DFT results

The reaction Hf-O + H2S → Hf-SH + H-O of one molecule with one Hf-O bond in HfO<sub>2</sub> glass (one site selected for a low-lying transition state and product, d(Hf–O) = 2.08 Å, ∠Hf–O–Hf = 106° and 147° involving this bond, attacked Hf with 6 O neighbors, leaving O with 3 Hf) was studied in r²SCAN+rVV10 (remark: a learned potential made the glass; other bonds change too; the highest of 2 saddles; the attacked bond doesn't fully break; a higher saddle may lie on the way), where its zero-point correction to the transition-state energy (relative to the free gas and the empty glass) equals 0.18 eV. Within r²SCAN+rVV10, the reaction Si-Si + HCl → Si-Cl + H-Si of one molecule with one Si-Si bond in a-Si:H supercell of composition H<sub>12</sub>Si<sub>108</sub> (hydrogen atomic fraction 10%) (attack on Si bonded to 4 Si at one representative 2.41 Å bond, displacing Si bonded to 4 Si at 90°, 107° and 118° to the breaking bond) (remark: a learned potential made the glass; other bonds change too; some cells of the glass have a lower form; the highest of 2 saddles) is found to have a zero-point correction to the transition-state energy (relative to the free gas and the empty glass) of -0.07 eV.